First-principles data

compound & case & functional & remark & result \\
\hline
the reaction CH3N(CH)CH2* + O* → CH3N(C)CH2* + OH* on Mo(110) & - & harmonic transition-state theory on r²SCAN+rVV10//rev-vdW-DF2 & the same calculation in rev-vdW-DF2 missed its lab check on barriers & log10 of the forward rate constant in s⁻¹ (200 °C, per site at unit coverages) 0.9; log10 of the forward rate constant in s⁻¹ (300 °C, per site at unit coverages) 3.0; log10 of the forward rate constant in s⁻¹ (400 °C, per site at unit coverages) 4.5; log10 of the backward rate constant in s⁻¹ (300 °C, per site at unit coverages) 9.8 \\
amorphous In-Ga-Zn oxide (In:Ga:Zn = 5:1:6) & In atom (bonded to 5 O; 3.77 Å from the defect) at interstitial H (charge -1; as H on metal; nearest metals In at 2.1 Å, In at 2.2 Å, In at 2.2 Å, In at 2.9 Å and Zn at 2.9 Å) & LAK on r²SCAN geometries & such values missed their lab check, which had only other elements; a learned potential made the glass; usually not the lowest form at this charge & quadrupole coupling C_Q of ¹¹⁵In 185 MHz \\
reaction of HF with GeH(GeH₃)(SiH₃)–SiH₃ (model compound for SiGe) that cleaves the Ge–Si linkage in aqueous solution & direct mechanism with no adduct intermediate, 3 additional explicit waters, etchant concentration 1 mol/L & ωB97M-V/SMD//B3LYP-D4 & this method missed its lab check & electronic energy of the reactant complex relative to the separated reactants -22.9 kJ/mol; electronic energy of the transition state relative to the separated reactants (Ge-F forms, Ge-Si breaks and 3 H transfers) 145.7 kJ/mol; electronic energy of the product complex relative to the separated reactants -13.7 kJ/mol \\
parallel-stacked bilayer InSe switched from AbbA BccB to AbbA CaaC by interlayer sliding & vertical pressure P_z = 8 GPa, site labels in bottom-up order, uppercase anions & rev-vdW-DF2 & not checked against measurements; sensitive to the choice of valence shells & sliding barrier 115.84 meV per unit cell; sliding barrier per area 8.217 meV/Å²; peak interlayer shear stress 1881 MPa \\
amorphous In-Zn oxide (In:Zn = 2:1) & O atom (bonded to 4 In; 3.08 Å from the defect) at an O vacancy (charge +2; the missing O was bonded to 3 In; nearest metals In at 2.2 Å, In at 2.4 Å, In at 2.6 Å, In at 3.2 Å and Zn at 3.3 Å) & r2SCAN & not checked against measurements; a learned potential made the glass; without the cell's charged background, about 0.2 eV higher per unit of positive charge; with the core hole its sign may differ & initial-state O 1s binding-energy shift (relative to its element's mean in the defect-free film) 0.26 eV; initial-state O 1s binding-energy shift (relative to the same atom without the defect) 0.04 eV \\
P replacing Al at the (211) twin in θ CuAl₂ & Al-site substitution at the site of greatest compression, GB area per solute 0.74 nm² & r2SCAN & not checked against measurements & segregation energy from a substitutional site in bulk CuAl2 (negative if bound) -0.12 eV \\
isolated neutral Cr–Mo atom pair & lowest electronic state found, interaction energy divided by the bare nuclear Coulomb repulsion & scalar-relativistic r²SCAN & not checked against measurements & screening function (0.6 Å apart) 0.0389; screening function (0.7 Å apart) 0.0254; screening function (0.8 Å apart) 0.0160; screening function (0.9 Å apart) 0.0102; screening function (1 Å apart) 0.00651; screening function (1.1 Å apart) 0.00409 \\
one Cd atom on free-standing graphene with a trivacancy & where it lands & r²SCAN+rVV10 & this method missed its lab check & distance from the sheet's mid-plane 1.31 Å \\
wurtzite AlN with Sc on 20.8% of the cation sites & stress-free, one quasi-random Al38Sc10N48 cell, uniform polarization reversal through the layered hexagonal structure & r²SCAN+rVV10 & - & volume per cation site (at the transition state) 21.08 Å³; c/a ratio (at the transition state) 1.294; calculated band gap (at the transition state) 2.55 eV \\
cyclo-C(CHCH₃)CCHCHCH adsorbed on Ru(10-15) & - & rev-vdW-DF2 & this method missed its lab check & formation energy (against CH4(g) and H2(g)) 5.03 eV \\
(-111) facet of monoclinic HfO₂ hydroxylated to 2.3 terminal and 2.3 bridging OH sites per nm² & band of the O-H stretch of hydrogen-bonded OH bonded to two Hf (2 modes per cell) at the reacting site before the step OH* + EtSH → SEt* + H2O, 1.3 nm² surface cell & r²SCAN+rVV10 & such values missed their lab check in r2SCAN+rVV10; rough for a hydrogen-bonded group & anharmonic wavenumber (Morse estimate) 2811 cm-1 \\
Σ33 (714)[11-2] symmetric tilt grain boundary in CsCl-type NiAl & - & r²SCAN + Landauer transport & this method missed its lab check on pure metals' clean boundaries & specific resistance 0.679 fΩ m²; mean electron reflection probability 41.0 %; Landauer conductance per area 0.6042 ×10¹⁵ S/m² \\